Compound	Space group	Case	measured	Functional	Remark	Result
tetragonal BaTi10Tc8Ge2	No. 129	-	-	r2SCAN	-	formation energy -0.57 eV per atom
triclinic Ba3MgAs2F2	No. 2	-	-	r2SCAN	-	total magnetic moment per atom 0.00 Bohr magnetons per atom
cubic Li9Zn7N8	No. 216	-	-	r2SCAN	-	total magnetic moment per atom 0.00 Bohr magnetons per atom
triclinic Ba4AgMo5O20	No. 2	-	-	r2SCAN+U	-	formation energy of a surface O vacancy -0.08 eV
monoclinic Ag8Cu7InAl16S32	No. 8	-	-	r2SCANh	-	atomic volume 20.0 Å^3/atom
α-PbO2-type GeO2	No. 60	-	GeO2 (phase not stated): density 4.28 g/cm³, cohesive energy 5.01 eV per atom (heats of formation)	r2SCAN+rVV10	-	calculated density 6.38 g cm⁻³; ΔE vs. competing phases 33 meV/atom; atomization energy per atom 5.12 eV per atom
rhombohedral NbVC2	No. 166	-	-	r2SCAN	-	calculated density 6.88 g cm⁻³; ΔE vs. competing phases 85 meV/atom; atomization energy per atom 7.12 eV per atom; DOS at E_F 0.39 per eV per atom
tetragonal TlGa2AlAs4	No. 82	-	-	HSE06	-	calculated minimum direct energy gap 0.90 eV; calculated band-gap energy (incl. SOC) 0.77 eV
hexagonal Laves phase TaCr2	-	-	-	r2SCAN	-	total magnetic moment per atom 0.00 Bohr magnetons per atom
3R-TaS2	No. 160	(0001) surface plane	-	r2SCAN+rVV10	-	surface energy 0.19 J m-2
trigonal RbSr2CmSn12O16	No. 143	-	-	r2SCAN	the magnetic order is undecided	maximum local moment m_max 6.51 μB; saturation magnetization 0.13 T; energy advantage of parallel spin alignment over the best alternative arrangement 0.0 meV per magnetic atom
Sc2Ti3B2C4	P63/mmc	-	-	r2SCAN	-	atomic volume 10.6 Å^3/atom